Calculated properties

compound & symmetry & system & functional & remark & result \\
\hline
ferroelectric orthorhombic hafnium oxide & - & (Si$_{Hf}$–Ta$_{Hf}$) defect complex, charge -2, spin 1/2, about C1 symmetry, nucleus: O with 2 Hf at 2.01 to 2.21 Å and 1 Ta at 2.09 Å, 2.09 Å from the atom with the most spin & r2SCAN on HSE06 geometries & the electron may be partly the host's own; in a test radical the isotropic part was over 25% off the all-electron value & ¹⁷O hyperfine coupling (A$_{xx}$ + A$_{yy}$ + A$_{zz}$)/3 -0.66 MHz; A$_{dip}$(¹⁷O) (A∥ = A$_{iso}$ + 2A_dip) -2.71 MHz \\
zincite (zinc oxide) & - & (N$_{O}$–Li$_{i}$) defect complex, charge +1, spin 1/2, about Cs symmetry, nucleus: O with 4 Zn at 1.93 to 2.00 Å, 3.14 Å from the atom with the most spin & hybrid DFT (HSE06) & - & ¹⁷O hyperfine coupling (A$_{xx}$ + A$_{yy}$ + A$_{zz}$)/3 -11.7 MHz; A$_{dip}$(¹⁷O) (A∥ = A$_{iso}$ + 2A_dip) -6.56 MHz; ¹⁷O quadrupole coupling constant 0.34 MHz; quadrupole asymmetry parameter 0.81; spin-up minus spin-down electron count in the atom's Voronoi cell 0.036 electrons; N$_s$↑ − N$_s$↓ in the atom's PAW sphere 0.002 electrons \\
monoclinic zirconia & P2$_1$/c & (Mg$_{Zr}$–V$_{O}$) defect complex, charge +1, spin 1/2, on the O site with 3 Zr at a mean 2.09 Å, about C1 symmetry, nucleus: O with 1 Mg at 2.19 Å and 2 Zr at 2.21 to 2.31 Å, with the most spin & hybrid DFT (HSE06) & this charge is never the stable one & ¹⁷O hyperfine coupling (A$_{xx}$ + A$_{yy}$ + A$_{zz}$)/3 -44.3 MHz; A$_{dip}$(¹⁷O) (A∥ = A$_{iso}$ + 2A_dip) -124 MHz; ¹⁷O quadrupole coupling constant -14.4 MHz; quadrupole asymmetry parameter 0.10; spin-up minus spin-down electron count in the atom's Voronoi cell 0.842 electrons; N$_s$↑ − N$_s$↓ in the atom's PAW sphere 0.012 electrons \\
tetragonal germanium dioxide & - & (F$_{O}$–V$_{O}$) defect complex, charge 0, spin 1/2, about C2v symmetry, nucleus: O with 3 Ge at 1.84 to 1.99 Å, 1.99 Å from the atom with the most spin, mean of 4 alike & PBEsol on HSE06 geometries & - & ¹⁷O hyperfine coupling (A$_{xx}$ + A$_{yy}$ + A$_{zz}$)/3 -64.7 MHz; A$_{dip}$(¹⁷O) (A∥ = A$_{iso}$ + 2A_dip) -6.85 MHz; ¹⁷O quadrupole coupling constant 7.31 MHz; spin-up minus spin-down electron count in the atom's Voronoi cell 0.048 electrons \\
rutile titanium dioxide & P4$_2$/mnm & (Mg$_{Ti}$–V$_{O}$) defect complex, charge +1, spin 1/2, about C1 symmetry, nucleus: O with 2 Ti at 1.99 to 2.24 Å and 1 Mg at 2.00 Å, with the most spin & hybrid DFT (HSE06) & this charge is never the stable one & ¹⁷O hyperfine coupling (A$_{xx}$ + A$_{yy}$ + A$_{zz}$)/3 -51.1 MHz; A$_{dip}$(¹⁷O) (A∥ = A$_{iso}$ + 2A_dip) -129 MHz; ¹⁷O quadrupole coupling constant -13.8 MHz; quadrupole asymmetry parameter 0.20; spin-up minus spin-down electron count in the atom's Voronoi cell 0.865 electrons; N$_s$↑ − N$_s$↓ in the atom's PAW sphere 0.013 electrons \\
HfZrO$_4$ (HZO) & Pc & (Al$_{Hf}$–La$_{Hf}$) defect complex, polar orthorhombic phase, Hf and Zr in alternate (001) planes, charge -1, spin 1/2, about C1 symmetry, nucleus: O with 1 Al at 1.88 Å, 1 Zr at 2.28 Å and 1 La at 2.60 Å, with the most spin & hybrid DFT (HSE06) & this charge is never the stable one & ¹⁷O hyperfine coupling (A$_{xx}$ + A$_{yy}$ + A$_{zz}$)/3 -58.8 MHz; A$_{dip}$(¹⁷O) (A∥ = A$_{iso}$ + 2A_dip) -96.9 MHz; ¹⁷O quadrupole coupling constant -9.93 MHz; quadrupole asymmetry parameter 0.58; spin-up minus spin-down electron count in the atom's Voronoi cell 0.622 electrons; N$_s$↑ − N$_s$↓ in the atom's PAW sphere 0.012 electrons \\
MgO (magnesium oxide) & Fm$\bar{3}$m & (Al$_{Mg}$–V$_{Mg}$) defect complex, charge +1, spin 1, about C2v symmetry, nucleus: O with 6 Mg at 2.08 to 2.14 Å, 2.95 Å from the atom with the most spin, mean of 4 alike & hybrid DFT (HSE06) & - & ¹⁷O hyperfine coupling (A$_{xx}$ + A$_{yy}$ + A$_{zz}$)/3 -1.00 MHz; A$_{dip}$(¹⁷O) (A∥ = A$_{iso}$ + 2A_dip) -2.36 MHz; ¹⁷O quadrupole coupling constant -0.64 MHz; quadrupole asymmetry parameter 0.62; spin-up minus spin-down electron count in the atom's Voronoi cell 0.025 electrons; p-orbital spin population in the atom's PAW sphere 0.023 electrons \\
bixbyite In2O3 & Ia-3 & Ga on In's site next to Mo on In's site, charge +2, spin 1/2, on the In site with 6 O at a mean 2.19 Å and the In site with 6 O at a mean 2.19 Å, about C1 symmetry, nucleus: O with 1 Mo at 1.94 Å and 3 In at 2.25 to 2.36 Å, 1.94 Å from the atom with the most spin & PBEsol on HSE06 geometries & - & ¹⁷O hyperfine coupling (A$_{xx}$ + A$_{yy}$ + A$_{zz}$)/3 -6.89 MHz; A$_{dip}$(¹⁷O) (A∥ = A$_{iso}$ + 2A_dip) -6.72 MHz; ¹⁷O quadrupole coupling constant 1.69 MHz; spin-up minus spin-down electron count in the atom's Voronoi cell 0.047 electrons \\
sapphire (alumina) & - & (Ca$_{Al}$–V$_{O}$) defect complex, charge +2, spin 1/2, about C1 symmetry, nucleus: O with 4 Al at 1.86 to 2.00 Å, 2.61 Å from the atom with the most spin & PBEsol on HSE06 geometries & - & ¹⁷O hyperfine coupling (A$_{xx}$ + A$_{yy}$ + A$_{zz}$)/3 -0.71 MHz; A$_{dip}$(¹⁷O) (A∥ = A$_{iso}$ + 2A_dip) -6.41 MHz; ¹⁷O quadrupole coupling constant 2.15 MHz; spin-up minus spin-down electron count in the atom's Voronoi cell 0.037 electrons \\
cubic yttrium oxide & - & (Al$_{Y}$–N$_{O}$) defect complex, charge 0, spin 1/2, on the Y site with 6 O at a mean 2.28 Å, about C1 symmetry, nucleus: O with 4 Y at 2.22 to 2.31 Å, 4.69 Å from the atom with the most spin & r2SCAN on HSE06 geometries & in a test radical the isotropic part was over 25% off the all-electron value & ¹⁷O hyperfine coupling (A$_{xx}$ + A$_{yy}$ + A$_{zz}$)/3 -4.38 MHz; A$_{dip}$(¹⁷O) (A∥ = A$_{iso}$ + 2A_dip) -1.60 MHz \\
hexagonal lanthanum oxide & P$\bar{3}$m1 & Cu$_{La}$ defect, charge +1, spin 1/2, about C1 symmetry, nucleus: O with 4 La at 2.37 to 2.45 Å, 2.92 Å from the atom with the most spin & DD-PBE0 on HSE06 geometries & a lower, rearranged state exists & ¹⁷O hyperfine coupling (A$_{xx}$ + A$_{yy}$ + A$_{zz}$)/3 -3.45 MHz; A$_{dip}$(¹⁷O) (A∥ = A$_{iso}$ + 2A_dip) -5.42 MHz; ¹⁷O quadrupole coupling constant -0.84 MHz; spin-up minus spin-down electron count in the atom's Voronoi cell 0.029 electrons \\
tetragonal strontium titanate & I4/mcm & Tc$_{Ti}$ defect, charge 0, spin 3/2, about C1 symmetry, nucleus: O with 1 Ti at 1.92 Å, 1 Tc at 1.99 Å and 3 Sr at 2.71 to 2.78 Å, 1.99 Å from the atom with the most spin, mean of 2 alike & PBEsol on HSE06 geometries & some of the distortion may be the host's own & ¹⁷O hyperfine coupling (A$_{xx}$ + A$_{yy}$ + A$_{zz}$)/3 1.25 MHz; A$_{dip}$(¹⁷O) (A∥ = A$_{iso}$ + 2A_dip) 1.92 MHz; ¹⁷O quadrupole coupling constant -2.13 MHz; spin-up minus spin-down electron count in the atom's Voronoi cell 0.091 electrons \\
hafnon (hafnium silicate) & - & (Si$_{Hf}$–Si$_{Hf}$) defect complex, charge +2, spin 1, about C1 symmetry, nucleus: O with 1 Si at 1.59 Å and 1 Hf at 2.08 Å, 3.07 Å from the atom with the most spin & hybrid DFT (HSE06) & - & ¹⁷O hyperfine coupling (A$_{xx}$ + A$_{yy}$ + A$_{zz}$)/3 -11.8 MHz; A$_{dip}$(¹⁷O) (A∥ = A$_{iso}$ + 2A_dip) -2.06 MHz; ¹⁷O quadrupole coupling constant -3.26 MHz; quadrupole asymmetry parameter 0.12; spin-up minus spin-down electron count in the atom's Voronoi cell 0.029 electrons; N$_s$↑ − N$_s$↓ in the atom's PAW sphere 0.003 electrons \\
monoclinic gallium oxide & - & (Ca$_{Ga}$–F$_{O}$) defect complex, charge +1, spin 1/2, on the O site with 3 Ga at a mean 1.91 Å and the Ga site with 6 O at a mean 2.00 Å, about C1 symmetry, nucleus: O with 2 Ga at 1.90 to 2.07 Å and 1 Ca at 2.31 Å, with the most spin & r2SCAN on HSE06 geometries & in a test radical the isotropic part was over 25% off the all-electron value & ¹⁷O hyperfine coupling (A$_{xx}$ + A$_{yy}$ + A$_{zz}$)/3 -90.3 MHz; A$_{dip}$(¹⁷O) (A∥ = A$_{iso}$ + 2A_dip) -106 MHz \\
low quartz (silica) & - & (S$_{O}$–V$_{O}$) defect complex, charge -1, spin 1/2, about C1 symmetry, nucleus: O with 2 Si at 1.58 to 1.68 Å, 3.8 Å from the atom with the most spin & hybrid DFT (HSE06) & a lower, rearranged state exists & ¹⁷O hyperfine coupling (A$_{xx}$ + A$_{yy}$ + A$_{zz}$)/3 -100 MHz; A$_{dip}$(¹⁷O) (A∥ = A$_{iso}$ + 2A_dip) -7.54 MHz; ¹⁷O quadrupole coupling constant -5.21 MHz; quadrupole asymmetry parameter 0.26; spin-up minus spin-down electron count in the atom's Voronoi cell 0.067 electrons; N$_s$↑ − N$_s$↓ in the atom's PAW sphere 0.011 electrons \\